## Ca2YHfAs4 [P2/m]
DFT (r2SCAN) results
minimum Hf–As interatomic distance: 2.74 Å
minimum Y–As interatomic distance: 2.86 Å
minimum Ca–As interatomic distance: 2.93 Å

## Ce6TiSi2S14 [P3]
DFT (r2SCAN) results
minimum Si–S interatomic distance: 2.10 Å
minimum Ti–S interatomic distance: 2.56 Å
minimum Ce–S interatomic distance: 2.83 Å

## CaHf2TeO8 [Cmmm]
DFT (r2SCAN) results
minimum Te–O interatomic distance: 1.91 Å
minimum Hf–O interatomic distance: 2.02 Å
minimum Ca–O interatomic distance: 2.20 Å

## NdAuAs2 [Pnma]
DFT (r2SCAN) results
dNN(As–As): 2.58 Å
minimum Au–As interatomic distance: 2.69 Å
minimum Nd–As interatomic distance: 3.01 Å

## VRh2Ir [Cmcm]
DFT (r2SCAN) results
minimum V–Ir interatomic distance: 2.64 Å
dNN(Rh–Rh): 2.65 Å

## VS2 [R3m]
r2SCAN+rVV10 results
minimum V–S interatomic distance: 2.36 Å

## Ca2Ag3Ge2 [C2/m]
DFT (r2SCAN) results
minimum Ag–Ge interatomic distance: 2.71 Å
minimum Ca–Ge interatomic distance: 3.06 Å

## Sr2Mg2Zn3 [C2/m]
DFT (r2SCAN) results
dNN(Zn–Zn): 2.62 Å
minimum Mg–Zn interatomic distance: 2.71 Å
minimum Sr–Zn interatomic distance: 3.28 Å